- Al-rich antiphase domain boundary on (1 1 1), displacement 1/2[1 -1 1], in CsCl-type OsAl: RPBE (remark: not checked against measurements) anti-phase boundary energy with μ_Al set to that of elemental aluminum -0.084 J/m^2
- Ni-rich antiphase domain boundary on (1 1 1), displacement 1/2[1 -1 1], in CsCl-type NiAl: DFT-r2SCAN (remark: not checked against measurements) anti-phase boundary energy with μ_Al set to that of elemental aluminum 1.812 J/m^2
- fault with a displacement of approximately [0.7 -0.7 0.5] that started as the 1/2[1 -1 1] antiphase boundary on the (1 1 0) plane of CsCl-type RhAl: DFT-PBEsol (remark: not checked against measurements; it slid to another displacement vector as it relaxed) anti-phase boundary energy 0.699 J/m^2
- fault with a displacement of approximately [0.61 -0.59 0.55] that started as the 1/2[1 -1 1] antiphase boundary on the (2 3 1) plane of CsCl-type RuAl: RPBE (remark: not checked against measurements; it slid to another displacement vector as it relaxed) anti-phase boundary energy 0.789 J/m^2
- a fault with a vector of about [0 -0.15 0.33], which began as the W-rich antiphase boundary on (0 0 1) with displacement vector 1/3[0 0 1] in C11b WSi2: RPBE (remark: not checked against measurements; it slid to another displacement vector as it relaxed) anti-phase boundary energy with μ_Si set to that of elemental silicon 2.093 J/m^2
- a fault with a vector of about [0.25 -0.5 0.25], which began as the Al-rich antiphase boundary on (1 0 1) with displacement vector 1/2[1 -1 0] in L12 Al3Lu: DFT-PBEsol (remark: not checked against measurements; it slid to another displacement vector as it relaxed) anti-phase boundary energy with μ_Al set to that of elemental aluminum 0.332 J/m^2
- Co-rich antiphase boundary on (1 1 1) with displacement vector 1/2[1 0 0] in fluorite CoSi2: DFT-PBEsol (remark: not checked against measurements) anti-phase boundary energy with μ_Si set to that of elemental silicon 0.506 J/m^2
- the antiphase boundary on (1 0 0) with displacement vector 1/3[0 0 1] in C11b MoSi2: DFT-r2SCAN (remark: not checked against measurements) anti-phase boundary energy 2.256 J/m^2
- the a fault with a vector of about [0.43 -0.36 0.5], which began as the Al-rich antiphase boundary on (2 1 0) with displacement vector 1/2[1 -1 1] in CsCl-type IrAl: DFT-PBEsol (remark: not checked against measurements; it slid to another displacement vector as it relaxed) anti-phase boundary energy with μ_Al set to that of elemental aluminum 0.673 J/m^2
- (3 1 0) antiphase domain boundary with translation vector 1/2[1 -1 1] in ScAl with the CsCl structure: DFT-r2SCAN (remark: not checked against measurements) anti-phase boundary energy 0.708 J/m^2